Computed values

| Crystal | System | Theory | Remark | E_ads before reaction (negative = bound) [eV] | Reaction energy from separated reactants to product [eV] |
|---|---|---|---|---|---|
| α-cristobalite SiO2(101) with 4.9 single silanols per nm² | reaction O-SiMe2(NMe2)* + O3 → O-SiMe(NMe2)(OOOMe)* (oxidant's insertion; following O-H* + SiMe2(NMe2)2 → O-SiMe2(NMe2)* + HNMe2; the grafted Si is bonded to one O of the surface), 1.63 nm² cell | rev-vdW-DF2//r²SCAN+rVV10 | not checked against measurements | -0.22 | -2.67 |